* m-zirconium(IV) oxide, Nb–Sr defect pair (Nb_Zr–Sr_Zr): r2SCAN (remark: the host may rearrange around Nb_Zr–Sr_Zr(+1)) (+/−) CTL above the VBM 0.32 eV
* cesium tetrathioarsenate [Pnma], F replacing S, Wyckoff position 4c at (0.21, 0.25, 0.75): r2SCAN+rVV10 with HSE06 band edges (remark: further charges may be stable) (+/−) CTL above the VBM 1.78 eV, (+/−) CTL below the CBM 1.70 eV
* Ir₃Si₂(0001) surface [P3̄m1], Ir-terminated, with Si beneath: r2SCAN work function φ 4.90 eV
* valentinite (antimony sesquioxide), Eu replacing Sb: r2SCAN with HSE06 band edges (remark: further charges may be stable) free-to-bound emission linewidth at 300 K (electron capture in charge state 0) 0.46 eV
* LiGe2N3 [Cmc21], (010) surface, ending in LiGe2N2 over N, from the bulk band edges: HSE06 VBM depth below vacuum 6.73 eV
* 3R-copper indium oxide, Cl replacing O: r2SCAN with HSE06 band edges (+/0) CTL above the VBM 1.59 eV, (+/0) CTL below the CBM 0.10 eV
* Ti₂Cu₃(101) surface [P4/nmm], TiCu-terminated, with TiCu and 2 Cu beneath: r2SCAN specific surface energy 2.33 J m⁻²
* Sc6FeTe2 [P-62m], (0001) surface, ending in Sc3Te2 over Sc3Fe: r2SCAN work function φ 3.19 eV